According to hybrid DFT (HSE06), a neutral vacant arsenic site in Ta3As [P1, no. 1] (simulation box of 32 atoms) has a N(E) within ~0.4 eV of E_F of 0.479 states/eV per atom.
According to PBEsol+U, the (110) surface of Sc2CrF8 [C2/m] (10.2 Å film) has an E_vac − E_CBM of 4.40 eV.
According to DFT (r2SCAN), MgTaIrZn [F-43m, no. 216] has a formation enthalpy of -0.37 eV per atom.
According to HSEsol, the D019 Fe3Ga (10-10) surface (slab thickness = 4.4 Å) has a vacuum work function of 4.71 eV.